Simulation summary

Task: estimate the HISS result for Cu2CdGeSe4 in Pmn21.
Answer: calculated bandgap energy 1.45 eV
Experimentally, it has a band gap of 1.2 eV (orthorhombic).

Q: What does HSE06 give for SnSbTe3 in P21/m?
A: The calculated bandgap energy is 0.00 eV.